Simulation summary

formula  symmetry  method  calculated widest gap near the Fermi level [eV]  calculated gap between filled and empty levels [eV]
MgAl2O4 spinel  Fd-3m  PBE0  8.157  8.157